| compound | case | theory | remark | integrated IR absorption intensity per cell, polarised along the surface normal [km/mol] |
|---|---|---|---|---|
| (101) surface of α-cristobalite SiO2 with 4.9 NH2 groups per nm² | band of the Si-N stretch of NH2 bonded to Hf and Si (mixed with the motion of the slab's own bonds; one mode per cell) at the reacting site after the step N-H* + Hf(NEtMe)4 → N-Hf(NEtMe)3* + HNEtMe, 1.6 nm² per periodic cell | rev-vdW-DF2 | not checked against measurements; one of several forms of this termination; the product may have lower forms; less sure, as it couples to atoms that were held | 71 |